Calculated properties

With r2SCAN, we obtain for hexagonal Ca$_3$Na$_3$P$_2$Sb [P$\bar{6}$2m, #189] a density of 2.799 g/cm3, a mean NN distance of 2.969 angstrom, a unit-cell edge length a of 7.573 angstrom, a lattice parameter c of 4.454 angstrom and a mean bond length at the Ca site for 15-fold coordination of 3.495 angstrom.